DFT results

AlOs2Fe2Ti2Sb (space group P-4m2) by r²SCAN => bulk modulus 232 GPa